Calculations on ordered Ga0.75Al0.25N (P3m1) (-2.4% (10-10) biaxial strain) with DFT (PBEsol) yield an energy relative to the unstrained cell of 16.28 meV/atom and a mean in-plane stress, positive in tension of -9.843 GPa.